Relaxed structures from a DFT study of interstitial Cu at the B core of the 30° Shockley partial in BP (F-43m)

They can include metastable forms and reference structures, such as a clean host or a free molecule. Learned potentials proposed many of the starting structures, and made any amorphous part.

The defect in the dipole's cell (B288CuP288, charge +3), relaxed in r2SCAN:
577
Lattice="17.1489 -15.7539 0.7958 16.2748 15.7539 -0.6512 0 0 12.8304" pbc="T T T"
P 10.004 7.535 -0.247
B 11.875 8.183 -0.157
B 22.993 8.191 -0.198
P 13.766 4.909 -0.104
P 19.33 4.912 -0.084
B 15.62 5.56 -0.083
B 21.169 5.573 -0.126
P 15.604 7.526 -0.098
P 21.152 7.528 -0.137
B 17.457 8.176 -0.094
P 17.465 10.141 -0.073
P 11.894 10.159 -0.139
B 13.767 10.803 -0.082
B 19.315 10.791 -0.092
P 17.538 2.29 -0.013
B 13.814 2.943 -0.048
B 19.373 2.95 -0.038
P 13.82 12.771 -0.015
P 19.342 12.755 -0.039
B 15.69 13.43 0.005
P 10.332 -0.366 0.145
P 15.787 -0.332 0.087
B 12.124 0.314 0.076
B 17.617 0.324 0.069
B 10.366 -2.343 0.242
B 21.463 -2.287 0.218
P 23.417 -5.555 0.364
B 8.577 -5.026 0.377
P 8.578 -3.114 0.372
P 25.291 -2.874 0.414
P 6.717 -5.627 0.466
B 25.288 -4.876 0.453
B 4.904 -2.346 0.569
B 27.219 -2.287 0.727
P 4.959 -0.351 0.701
B 3.176 0.335 0.783
P 32.974 -0.336 0.922
B 31.158 0.336 0.968
P 3.366 2.312 0.959
B 5.264 2.952 1.031
P 27.414 -0.334 1.094
P 5.306 4.923 1.103
B 27.61 3.029 1.229
P 27.624 4.973 1.259
B 7.187 5.55 1.258
B 9.068 8.206 1.325
P 9.142 2.241 1.43
P 25.771 2.428 1.432
P 10.959 4.9 1.423
B 23.931 5.612 1.376
P 23.921 7.553 1.38
B 10.999 2.929 1.49
B 22.134 2.97 1.51
P 16.555 4.908 1.53
P 22.101 4.93 1.467
B 12.821 5.559 1.481
B 18.401 5.561 1.52
P 12.811 7.531 1.462
P 18.383 7.523 1.506
B 14.674 8.179 1.502
B 20.228 8.174 1.478
P 14.688 10.149 1.525
P 20.229 10.13 1.494
B 16.548 10.8 1.539
P 7.673 -0.541 1.595
P 14.758 2.288 1.581
P 20.309 2.298 1.568
B 16.602 2.943 1.579
P 16.593 12.767 1.6
B 18.447 13.425 1.589
B 16.829 -12.771 1.745
P 13.022 -0.341 1.713
P 18.565 -0.33 1.678
P 24.044 -0.289 1.692
B 9.382 0.292 1.716
B 14.852 0.323 1.683
B 20.394 0.332 1.653
P 14.976 -13.432 1.755
P 16.873 -10.805 1.809
B 18.732 -10.155 1.825
B 15.038 -7.53 1.846
P 15.021 -5.568 1.835
B 16.866 -4.915 1.826
P 11.286 -2.978 1.849
P 16.82 -2.95 1.779
B 13.111 -2.306 1.79
B 18.663 -2.296 1.778
B 13.192 -10.138 1.854
P 13.193 -8.182 1.873
P 18.747 -8.186 1.851
B 20.61 -7.537 1.892
P 20.601 -5.566 1.875
B 11.319 -4.938 1.887
B 22.462 -4.907 1.934
P 22.426 -2.935 1.869
B 24.281 -2.243 1.93
P 24.353 -8.213 2.031
B 9.498 -7.562 1.968
P 9.489 -5.62 1.974
B 7.648 -2.436 1.963
B 25.742 0.539 1.982
P 26.232 -5.558 2.099
B 5.797 -4.981 2.092
P 5.809 -3.036 2.124
B 28.116 -4.935 2.252
P 28.162 -2.967 2.326
B 6.027 0.297 2.275
B 30.057 -2.317 2.389
P 2.271 -0.341 2.369
B 0.453 0.333 2.416
P 30.249 -0.336 2.554
B 28.472 0.353 2.65
P 6.214 2.26 2.628
P 28.521 2.341 2.781
B 8.13 2.867 2.942
P 8.131 4.869 2.905
B 26.701 5.618 2.884
B 24.827 3.122 2.995
P 24.838 5.023 2.976
B 10.003 5.546 2.993
P 10.004 7.536 2.961
B 22.999 8.183 3.01
P 11.957 2.277 3.141
P 23.046 2.335 3.12
P 13.764 4.907 3.105
P 19.335 4.911 3.123
B 15.618 5.559 3.125
B 21.175 5.571 3.081
P 15.604 7.526 3.11
P 21.155 7.528 3.07
B 11.875 8.184 3.053
B 17.458 8.177 3.113
P 17.469 10.143 3.134
P 11.892 10.161 3.073
B 13.764 10.805 3.129
B 19.321 10.794 3.115
B 23.077 0.357 3.239
P 17.544 2.29 3.194
B 13.809 2.94 3.162
B 19.379 2.948 3.17
P 13.813 12.774 3.198
P 19.358 12.76 3.165
B 15.682 13.43 3.217
P 17.732 -13.436 3.341
P 15.802 -0.331 3.292
P 21.293 -0.319 3.291
B 12.065 0.314 3.305
B 17.634 0.325 3.274
B 14.081 -12.76 3.383
B 19.602 -12.775 3.363
P 14.107 -10.797 3.44
P 19.653 -10.809 3.431
B 15.955 -10.148 3.421
P 15.964 -8.183 3.446
P 17.802 -5.567 3.438
B 14.091 -4.92 3.439
P 14.048 -2.957 3.396
P 19.609 -2.95 3.406
B 15.883 -2.297 3.372
B 21.456 -2.283 3.429
P 10.23 -0.373 3.375
B 21.526 -10.166 3.491
P 10.427 -8.197 3.548
P 21.546 -8.19 3.511
B 12.268 -7.536 3.488
B 17.817 -7.533 3.45
P 12.252 -5.581 3.48
B 19.655 -4.916 3.46
B 10.35 -2.329 3.454
B 23.417 -7.541 3.603
P 23.421 -5.553 3.57
B 8.553 -4.96 3.59
P 8.538 -2.999 3.588
P 25.306 -2.88 3.613
P 6.715 -5.621 3.675
B 25.294 -4.876 3.657
B 4.938 -2.349 3.773
B 27.234 -2.272 3.915
P 5.08 -0.37 3.882
B 25.795 0.528 3.89
B 3.25 0.324 3.962
P 32.947 -0.336 4.15
P 27.476 -0.303 4.186
B 31.124 0.336 4.201
P 3.38 2.305 4.157
B 5.272 2.943 4.228
P 5.311 4.919 4.306
B 27.616 3.031 4.407
P 25.795 2.389 4.481
P 27.626 4.971 4.459
B 7.19 5.549 4.463
B 9.068 8.209 4.533
P 9.116 2.231 4.647
P 10.954 4.895 4.632
B 23.931 5.613 4.609
P 23.921 7.553 4.604
B 10.987 2.92 4.7
B 22.132 2.971 4.728
P 16.556 4.908 4.736
P 22.099 4.931 4.683
B 12.818 5.555 4.69
B 18.401 5.56 4.726
P 12.81 7.527 4.67
P 18.382 7.522 4.713
B 14.674 8.177 4.709
B 20.227 8.173 4.685
P 14.69 10.147 4.731
P 20.226 10.128 4.704
B 16.55 10.799 4.745
P 24.179 -0.275 4.772
P 14.761 2.288 4.786
P 20.307 2.298 4.784
B 16.603 2.943 4.785
P 16.597 12.766 4.803
B 18.453 13.425 4.791
P 13.039 -0.34 4.902
P 18.559 -0.33 4.902
B 14.863 0.323 4.878
B 20.383 0.332 4.88
P 14.968 -13.432 4.97
B 16.824 -12.77 4.958
P 16.87 -10.804 5.018
B 18.73 -10.153 5.034
P 15.02 -5.568 5.044
B 16.866 -4.915 5.034
P 11.29 -2.979 5.048
P 16.819 -2.95 4.988
B 13.114 -2.305 4.992
B 18.662 -2.295 4.988
B 9.274 0.281 4.985
B 13.192 -10.137 5.059
P 13.193 -8.182 5.081
P 18.748 -8.183 5.059
B 15.038 -7.53 5.054
B 20.611 -7.534 5.1
P 20.605 -5.561 5.082
B 11.321 -4.939 5.088
B 22.469 -4.899 5.14
P 22.44 -2.923 5.071
B 24.306 -2.231 5.117
P 24.353 -8.213 5.238
B 9.498 -7.563 5.165
P 9.49 -5.621 5.162
P 26.23 -5.552 5.307
B 5.792 -4.984 5.304
B 7.622 -2.429 5.26
P 5.796 -3.043 5.35
B 28.109 -4.921 5.462
P 28.147 -2.944 5.535
B 5.913 0.315 5.548
B 30.04 -2.31 5.603
P 2.3 -0.342 5.553
B 0.481 0.333 5.603
P 7.613 -0.536 5.662
P 30.162 -0.325 5.789
P 6.19 2.273 5.85
B 28.316 0.364 5.869
P 28.474 2.34 5.989
P 8.127 4.873 6.114
B 26.706 5.608 6.089
B 8.12 2.877 6.154
B 24.899 2.964 6.177
P 24.872 4.938 6.176
B 10.001 5.547 6.201
P 10.004 7.535 6.168
B 22.992 8.192 6.217
P 11.966 2.278 6.344
P 23.079 2.315 6.317
P 13.766 4.908 6.312
P 19.33 4.912 6.331
B 15.62 5.56 6.332
B 21.169 5.574 6.289
P 15.604 7.526 6.317
P 21.152 7.529 6.278
B 11.875 8.184 6.258
B 17.457 8.176 6.321
P 17.466 10.141 6.342
P 11.893 10.161 6.276
B 13.767 10.804 6.333
B 19.315 10.791 6.323
B 23.223 0.36 6.405
P 17.538 2.29 6.402
B 13.814 2.943 6.368
B 19.373 2.95 6.378
P 13.818 12.773 6.398
P 19.342 12.755 6.376
B 15.689 13.43 6.419
P 17.742 -13.436 6.543
P 15.787 -0.332 6.503
P 21.373 -0.32 6.473
B 12.124 0.314 6.491
B 17.618 0.324 6.485
B 14.056 -12.767 6.593
B 19.61 -12.777 6.565
P 14.098 -10.801 6.648
P 19.657 -10.81 6.635
B 15.95 -10.15 6.63
P 17.804 -5.565 6.646
B 14.087 -4.919 6.647
P 14.043 -2.956 6.604
P 19.617 -2.946 6.611
B 15.878 -2.298 6.58
B 21.469 -2.283 6.632
P 10.332 -0.366 6.561
B 21.529 -10.169 6.696
P 15.963 -8.184 6.653
P 21.548 -8.191 6.717
B 12.265 -7.537 6.696
B 17.816 -7.533 6.658
P 12.247 -5.58 6.688
B 19.659 -4.913 6.667
B 10.366 -2.343 6.657
P 10.422 -8.196 6.755
B 23.417 -7.541 6.81
P 23.42 -5.551 6.778
B 8.577 -5.025 6.792
P 8.578 -3.113 6.788
P 25.294 -2.866 6.824
P 6.717 -5.626 6.881
B 25.289 -4.869 6.866
B 4.905 -2.346 6.984
B 27.21 -2.258 7.139
P 4.959 -0.351 7.115
B 3.177 0.335 7.197
P 32.973 -0.336 7.333
B 31.158 0.337 7.376
P 3.367 2.312 7.373
B 5.265 2.952 7.446
P 27.37 -0.288 7.495
P 5.306 4.923 7.518
B 27.605 3.026 7.641
P 27.623 4.969 7.673
B 7.187 5.55 7.673
B 9.068 8.208 7.739
P 9.142 2.241 7.845
P 25.773 2.396 7.822
P 10.959 4.901 7.838
B 23.933 5.612 7.786
P 23.921 7.553 7.793
B 10.999 2.929 7.905
B 22.138 2.969 7.919
P 16.555 4.908 7.945
P 22.102 4.929 7.88
B 12.821 5.559 7.897
B 18.401 5.561 7.934
P 12.811 7.531 7.877
P 18.383 7.523 7.921
B 14.674 8.179 7.916
B 20.228 8.175 7.893
P 14.689 10.149 7.939
P 20.229 10.131 7.91
P 7.673 -0.54 8.011
P 14.758 2.288 7.996
P 20.312 2.298 7.981
B 16.601 2.943 7.994
B 16.548 10.8 7.954
P 16.593 12.767 8.014
B 18.447 13.426 8.004
P 13.021 -0.341 8.128
P 18.572 -0.329 8.091
P 24.077 -0.281 8.085
B 9.382 0.292 8.131
B 14.852 0.323 8.098
B 20.404 0.333 8.06
P 14.976 -13.432 8.168
B 16.829 -12.771 8.159
P 16.873 -10.804 8.223
B 18.732 -10.154 8.24
P 15.021 -5.568 8.25
B 16.867 -4.915 8.24
P 16.821 -2.95 8.194
B 13.111 -2.306 8.205
B 18.665 -2.295 8.192
B 13.19 -10.139 8.269
P 13.193 -8.183 8.288
P 18.748 -8.185 8.266
B 15.038 -7.53 8.26
B 20.61 -7.537 8.307
P 20.602 -5.565 8.289
B 11.319 -4.938 8.302
B 22.463 -4.905 8.349
P 11.286 -2.978 8.264
P 22.43 -2.932 8.282
B 24.283 -2.238 8.341
P 24.353 -8.213 8.446
B 9.498 -7.562 8.383
P 9.489 -5.619 8.389
B 7.648 -2.436 8.378
B 25.767 0.533 8.387
P 26.233 -5.555 8.511
B 5.797 -4.98 8.507
P 5.809 -3.035 8.539
B 28.115 -4.928 8.664
P 28.158 -2.956 8.73
B 6.027 0.297 8.69
B 30.058 -2.316 8.802
P 2.271 -0.341 8.783
B 0.454 0.333 8.827
P 30.258 -0.336 8.962
B 28.484 0.344 9.026
P 6.214 2.26 9.043
P 28.528 2.337 9.185
P 8.131 4.87 9.319
B 26.703 5.619 9.296
B 8.13 2.868 9.357
B 24.831 3.123 9.377
P 24.84 5.024 9.384
B 10.003 5.547 9.408
P 10.004 7.536 9.376
B 22.999 8.184 9.424
P 23.051 2.34 9.53
P 13.764 4.907 9.52
P 19.335 4.911 9.538
B 15.618 5.559 9.54
B 21.175 5.571 9.495
P 15.604 7.526 9.525
P 21.155 7.528 9.485
B 11.874 8.185 9.467
B 17.458 8.177 9.528
P 17.468 10.143 9.549
P 11.892 10.163 9.485
B 13.765 10.804 9.543
B 19.32 10.795 9.53
B 23.087 0.366 9.625
P 11.957 2.277 9.556
P 17.544 2.29 9.608
B 13.808 2.94 9.577
B 19.38 2.948 9.583
P 13.814 12.773 9.61
P 19.358 12.76 9.581
B 15.683 13.43 9.631
P 15.802 -0.331 9.706
P 21.3 -0.318 9.701
B 12.065 0.314 9.72
B 17.635 0.325 9.686
P 17.733 -13.436 9.754
B 14.084 -12.759 9.795
B 19.602 -12.775 9.778
P 19.654 -10.809 9.846
B 15.956 -10.147 9.836
P 14.048 -2.957 9.81
P 19.61 -2.949 9.82
B 15.883 -2.297 9.786
B 21.458 -2.284 9.842
P 10.23 -0.373 9.79
P 14.109 -10.796 9.854
B 21.526 -10.166 9.906
P 15.965 -8.182 9.86
P 21.546 -8.191 9.926
B 12.268 -7.535 9.903
B 17.817 -7.532 9.865
P 12.253 -5.58 9.895
P 17.802 -5.566 9.853
B 14.091 -4.919 9.854
B 19.656 -4.916 9.875
B 10.35 -2.329 9.869
P 10.428 -8.197 9.963
B 23.417 -7.541 10.017
P 23.42 -5.554 9.985
B 8.553 -4.96 10.005
P 8.538 -2.999 10.003
P 25.305 -2.882 10.023
P 6.715 -5.621 10.09
B 25.295 -4.878 10.071
B 4.938 -2.349 10.188
B 27.236 -2.277 10.327
P 5.08 -0.37 10.297
B 25.827 0.536 10.276
B 3.249 0.324 10.377
P 27.517 -0.314 10.57
P 32.953 -0.336 10.562
B 31.134 0.337 10.609
P 3.379 2.305 10.573
B 5.272 2.943 10.643
P 5.31 4.919 10.721
B 27.637 3.039 10.816
P 25.81 2.432 10.868
P 27.633 4.978 10.872
B 7.19 5.548 10.878
B 9.068 8.208 10.949
P 10.954 4.895 11.047
B 23.931 5.613 11.019
P 23.921 7.554 11.018
P 9.116 2.231 11.062
B 10.987 2.92 11.115
B 22.131 2.972 11.138
P 22.099 4.932 11.097
B 12.818 5.555 11.104
B 18.401 5.56 11.14
P 12.81 7.528 11.084
P 18.382 7.522 11.128
B 14.674 8.177 11.124
B 20.227 8.173 11.1
P 14.69 10.147 11.146
P 20.226 10.128 11.119
P 24.131 -0.316 11.187
P 14.761 2.288 11.2
P 20.306 2.298 11.197
B 16.603 2.943 11.199
P 16.556 4.908 11.151
B 16.55 10.799 11.16
P 16.597 12.766 11.218
B 18.453 13.425 11.206
P 13.039 -0.34 11.317
P 18.557 -0.33 11.313
B 14.863 0.323 11.292
B 20.38 0.332 11.29
P 14.971 -13.432 11.382
B 16.826 -12.77 11.372
P 16.871 -10.804 11.433
B 18.73 -10.153 11.449
B 16.866 -4.915 11.449
P 16.819 -2.95 11.403
B 13.114 -2.305 11.407
B 18.661 -2.296 11.403
B 9.274 0.281 11.4
B 13.197 -10.133 11.473
P 13.195 -8.179 11.496
P 18.747 -8.185 11.474
B 15.04 -7.528 11.469
B 20.61 -7.536 11.515
P 15.021 -5.567 11.459
P 20.602 -5.565 11.497
B 11.322 -4.939 11.503
P 11.29 -2.979 11.463
P 22.43 -2.936 11.487
B 24.296 -2.257 11.533
B 9.498 -7.563 11.579
P 9.491 -5.621 11.577
B 22.465 -4.908 11.555
P 24.353 -8.214 11.653
P 26.23 -5.553 11.722
B 5.792 -4.985 11.719
B 7.622 -2.429 11.675
P 5.796 -3.043 11.766
B 28.111 -4.925 11.876
P 28.152 -2.95 11.947
B 30.046 -2.313 12.017
P 2.299 -0.342 11.969
B 0.48 0.333 12.019
B 5.913 0.315 11.963
P 7.613 -0.536 12.078
P 30.189 -0.33 12.2
B 28.352 0.356 12.268
P 6.19 2.273 12.265
P 28.485 2.343 12.403
Cu 25.836 0.561 12.509
P 8.127 4.873 12.53
B 26.708 5.61 12.503
B 8.12 2.876 12.569
B 24.892 2.982 12.596
P 24.87 4.952 12.59
B 10.001 5.546 12.617
P 23.067 2.319 12.733
B 23.183 0.354 12.837
P 11.966 2.278 12.759
P 21.346 -0.325 12.893
P 17.741 -13.436 12.958
B 14.064 -12.765 13.008
B 19.609 -12.778 12.98
B 15.952 -10.15 13.045
P 14.043 -2.956 13.019
P 19.612 -2.949 13.027
B 15.878 -2.297 12.995
P 14.101 -10.799 13.063
P 19.656 -10.81 13.051
B 21.529 -10.17 13.111
P 15.963 -8.184 13.069
P 21.547 -8.193 13.133
B 12.266 -7.536 13.111
B 17.816 -7.533 13.073
P 12.247 -5.58 13.103
P 17.802 -5.566 13.061
B 14.087 -4.919 13.062
B 19.657 -4.916 13.082
P 10.423 -8.195 13.17
B 23.417 -7.543 13.225
